Calculations on the impurity-diffusion jump of one iron atom into a neighboring niobium vacancy in Nb [Im-3m] (jump distance 2.86 Å, fractional displacement (0.5, 0.5, 0.5)) with RPBE (remark: not checked against measurements) yield a migration barrier of 0.87 eV. Calculations on the impurity-diffusion jump of one tantalum atom into a neighboring ruthenium vacancy in Ru [P6_3/mmc] (jump distance 2.64 Å, fractional displacement (0.33, 0.67, 0.5)) with DFT (r2SCAN) (remark: not checked against measurements) yield a migration barrier of 1.20 eV. With DFT (r2SCAN), we obtain for the jump of one solute Re atom into a neighboring Ir vacancy in Ir [Fm-3m] (2.72 Å jump with fractional vector 0, 0.5, 0.5) (remark: not checked against measurements; not relaxed in its magnetic state) a migration barrier of 3.33 eV. Calculations on the impurity-diffusion jump of one iridium atom into a neighboring rhodium vacancy in Rh [Fm-3m] (jump distance 2.69 Å, fractional displacement (0, 0.5, 0.5)) with RPBE (remark: not checked against measurements) yield a migration barrier of 2.09 eV. Calculations on the impurity-diffusion jump of one niobium atom into a neighboring molybdenum vacancy in Mo [Im-3m] (jump distance 2.73 Å, fractional displacement (0.5, 0.5, 0.5)) with RPBE (remark: not checked against measurements) yield a migration barrier of 1.11 eV.